Simulation summary

[LDA] PdIrGe [P4/nmm], -1% isotropic strain within the (100) plane: calculated band gap = 0.00 eV